Computed values

* orthorhombic (Pca2_1) Hf0.5Zr0.5O2(001) ferroelectric capacitor with O-terminated IrO2(100) electrodes at zero bias, 8 cation planes thick, ordered alloy, rutile IrO2 strained to fit the film, abrupt single-domain model, polarization counted from cubic fluorite, with 1 O removed for each outermost cation at its top interface, polarized toward the top interface: PBEsol with a finer k-mesh on r2SCAN+rVV10 geometries (remark: not checked against measurements; some inner layers became tetragonal or distorted; an electrode reconstructed; the reference film became distorted at an interface; includes any change in the interface's reconstruction) energy relative to the stoichiometric interface (O2 reference at 0 K, uncorrected) 3.46 eV per O removed